First-principles data

| formula | symmetry | system | method | remark | result |
|---|---|---|---|---|---|
| trigonal CaZn2Sb2 | P-3m1, #164 | - | r²SCAN + SOC | The undoped crystal's own electrons and holes change the coefficient by 10 μV/K or more up to 10¹⁹ per cm³ at 300 K, up to 10¹⁹ at 600 K and up to 10²⁰ at 900 K, and the second set's often at heavier doping and lower temperature too. Those values, of which some even have their sign reversed, hang on the overlap, and on giving electrons and holes the same relaxation time. r2SCAN can close a real gap. HSE06 gives these bands a gap of 0.27 eV | intrinsic Seebeck coefficient along the a axis at 300 K -110 uV/K; intrinsic Seebeck coefficient along the a axis at 600 K -121 uV/K; intrinsic Seebeck coefficient along the a axis at 900 K -124 uV/K; intrinsic Seebeck coefficient along the c axis at 300 K 188 uV/K; intrinsic Seebeck coefficient along the c axis at 600 K 176 uV/K; intrinsic Seebeck coefficient along the c axis at 900 K 145 uV/K |
| β-FeSi2 | - | - | r²SCAN | - | vibrational Helmholtz free energy at 50 K 63 meV/atom; vibrational Helmholtz free energy at 100 K 62 meV/atom; vibrational Helmholtz free energy at 200 K 56 meV/atom; vibrational Helmholtz free energy at 298 K 43 meV/atom; vibrational Helmholtz free energy at 600 K -36 meV/atom; vibrational Helmholtz free energy at 1000 K -196 meV/atom |
| Ca4TaN4 | P-1 | at 300 K | r²SCAN | - | cutoff frequency for 50% of the phonon heat transport 56 cm^-1; cutoff frequency for 90% of the phonon heat transport 162 cm^-1 |
| orthorhombic Al4SnO7 | Pmn2_1, #31 | - | r²SCAN | - | elastic constant C11 128 GPa; elastic constant C12 36.7 GPa; elastic constant C13 11.9 GPa; elastic constant C22 140 GPa; elastic constant C23 20.1 GPa; elastic constant C33 90.4 GPa |
| tetragonal BaCu2O4 | I4_1/a, #88 | electron carriers | HSE06 + SOC | The electrons are so heavy that they may hop rather than move in bands, which the calculation assumes | Seebeck coefficient S at T = 300 K and doping concentration 1e+18 cm⁻³ -819 uV/K; Seebeck coefficient S at T = 300 K and doping concentration 1e+19 cm⁻³ -621 uV/K; Seebeck coefficient S at T = 300 K and doping concentration 1e+20 cm⁻³ -422 uV/K; Seebeck coefficient S at T = 300 K and doping concentration 1e+21 cm⁻³ -224 uV/K |
| orthorhombic AgAlSnS4 | Imma, #74 | electron carriers | HSE06 + SOC | - | Seebeck coefficient S at T = 900 K and doping concentration 1e+18 cm⁻³ -464 uV/K; Seebeck coefficient S at T = 900 K and doping concentration 1e+19 cm⁻³ -272 uV/K; Seebeck coefficient S at T = 900 K and doping concentration 1e+20 cm⁻³ -127 uV/K |
| CuAl2-type Ta2Ni | - | absolute temperature 600 K | r²SCAN | - | cutoff frequency for 50% of the phonon heat transport 74 cm^-1; cutoff frequency for 90% of the phonon heat transport 214 cm^-1 |
| rhombohedral NiPt(BO3)2 | R-3, #148 | - | r²SCAN+U | - | vibrational Helmholtz free energy at 50 K 104 meV/atom; vibrational Helmholtz free energy at 100 K 104 meV/atom; vibrational Helmholtz free energy at 200 K 98 meV/atom; vibrational Helmholtz free energy at 298 K 88 meV/atom; vibrational Helmholtz free energy at 600 K 27 meV/atom; vibrational Helmholtz free energy at 1000 K -104 meV/atom |
| orthorhombic CaRu2O6 | Pnma, #62 | absolute temperature 600 K | r²SCAN | - | cutoff frequency for 50% of the phonon heat transport 81 cm^-1; cutoff frequency for 90% of the phonon heat transport 241 cm^-1 |
| Ba2HfTiN4 | P4mm | - | r²SCAN | - | εs 29 |
| ZrSiTe | P4/nmm | - | r²SCAN + SOC | The undoped crystal's own electrons and holes change the coefficient by 10 μV/K or more up to 10²¹ per cm³ at 300 K, up to 10²¹ at 600 K and up to 10²¹ at 900 K, and the second set's often at heavier doping and lower temperature too. Those values, of which some even have their sign reversed, hang on the overlap, and on giving electrons and holes the same relaxation time. r2SCAN can close a real gap. HSE06 gives these bands no gap | ratio of a-axis electrical conductivity to relaxation time at 300 K without doping 320 ×10¹⁸ per Ω m s; ratio of a-axis electrical conductivity to relaxation time at 600 K without doping 320 ×10¹⁸ per Ω m s; ratio of a-axis electrical conductivity to relaxation time at 900 K without doping 310 ×10¹⁸ per Ω m s; undoped conductivity σ along lattice vector c divided by scattering time τ at 300 K 34 ×10¹⁸ per Ω m s; undoped conductivity σ along lattice vector c divided by scattering time τ at 600 K 35 ×10¹⁸ per Ω m s; undoped conductivity σ along lattice vector c divided by scattering time τ at 900 K 36 ×10¹⁸ per Ω m s |
| tetragonal GaCrSbO6 | P4_2nm, #102 | absolute temperature 300 K | r²SCAN+U | - | phonon thermal conductivity along the a axis 16 W/(m·K); κph ∥ b 16 W/(m·K); lattice part of the thermal conductivity along c 16 W/(m·K) |
| orthorhombic C8H12S2 | Cmce, #64 | - | r²SCAN+rVV10 | - | phonon cutoff frequency 3160 cm^-1; average phonon frequency ⟨ω⟩ 1215 cm^-1; ΘD from the first moment of the phonon DOS 2331 K; width of the widest forbidden frequency range between phonon bands 1327 cm^-1; zero-point vibrational energy 226.0 meV/atom; specific heat at constant volume at 298 K 1.11 J g⁻¹ K⁻¹ |
| hexagonal La3CdAlS7 | P6_3, #173 | absolute temperature 300 K | r²SCAN | - | phonon thermal conductivity along the a axis 1.5 W/(m·K); κph ∥ b 1.5 W/(m·K); lattice part of the thermal conductivity along c 2.0 W/(m·K) |
| Rb2Hg7 | P-3m1 | - | PBEsol + SOC | - | ħω_max 11 meV |
| orthorhombic BaP4Te2 | Pnma, #62 | absolute temperature 300 K | r²SCAN+rVV10 | - | median speed of heat-carrying phonons along the lowest-κ direction 1.1 km/s; median lifetime of the phonons responsible for heat conduction along the hardest heat-flow direction 12 ps |
| rhombohedral CdAlBiTe | R3m, #160 | - | r²SCAN+rVV10 and r²SCAN | signs depend on the cell's orientation | piezoelectric charge constant (d15) 1.7 pC/N; piezoelectric charge constant (d22) 1.2 pC/N; piezoelectric charge constant (d31) 0.6 pC/N; piezoelectric charge constant (d33) -0.2 pC/N |
| tetragonal Nb2Rh2InSb | I-42d, #122 | - | HSE06 + SOC | - | ni(600 K) 1.3e+16 cm⁻³; ni(900 K) 4.6e+17 cm⁻³ |
| monoclinic CaGa4O7 | C2/c, #15 | absolute temperature 600 K | r²SCAN | - | a-axis lattice thermal conductivity of a single 100 nm grain 2.5 W/(m·K); lattice thermal conductivity κL of an individual 100 nm crystallite along the b axis 2.4 W/(m·K); lattice thermal conductivity along the c axis within a single 100 nm grain 3.9 W/(m·K) |
| Ga2SiTe | I-42d | - | r²SCAN+rVV10 and r²SCAN | - | strongest IR peak position 166 cm^-1; IIR of the strongest band 157 km/mol; ΣI_IR 585 km/mol; maximum polar LO phonon wavenumber 416 cm^-1 |
| orthorhombic CrSi2 | Fddd, #70 | absolute temperature 600 K | r²SCAN | - | phonon frequency at 50% of cumulative κ_lat (grain size 100 nm) 218 cm^-1; phonon frequency at 90% of cumulative κ_lat (grain size 100 nm) 363 cm^-1 |
| CaMgGeO4 | Pnma | at 300 K | r²SCAN | - | 3rd-order/2nd-order force ratio in percent for thermal displacements with classical statistics 16; percent 4-phonon contribution to τ⁻¹ of heat-carrying phonons 3; wave-like tunneling share of κL in percent 5 |
| NiNbO4 | P2/c | - | HSE | - | electronic contribution to the dielectric constant 7.33; refractive index n 2.71; linear birefringence 0.471; sub-bandgap reflectance 0.212; electronic polarisability 10.1 Å³ per formula unit |
| rhombohedral Ba3ScRhO6 | R-3c, #167 | - | r²SCAN | - | 1D u_rms(Ba) at 298 K 0.078 Å; 1D u_rms(Sc) at 298 K 0.066 Å; 1D u_rms(Rh) at 298 K 0.059 Å; 1D u_rms(O) at 298 K 0.083 Å |